r²SCAN run on Ca3PbF8 (P4/mmm), Au substituting for Pb, 1 in 4 finished: net μ_spin per cell = 1 μ_B, maximum local spin moment = 0.632 μ_B
GGA-PBEsol run on Mg3SSeTe (P3m1), Al replacing Mg (next to 1 S and 3 Se), 1 in every 12 substituted (remark: doubtful) finished: net μ_spin per cell = 0.216 μ_B, maximum local spin moment = 0.019 μ_B
r2SCAN+D3(BJ) run on W2Mo3S3Se7 (Cm), neutral W vacancy (next to 3 S and 3 Se), supercell of 30 atoms finished: net μ_spin per cell = 0.001 μ_B, maximum local spin moment = 0.001 μ_B
GGA-PBEsol run on zinc-blende CdTe (F-43m), Sb replacing Cd, 1 in every 16 substituted (remark: doubtful) finished: net μ_spin per cell = 0.926 μ_B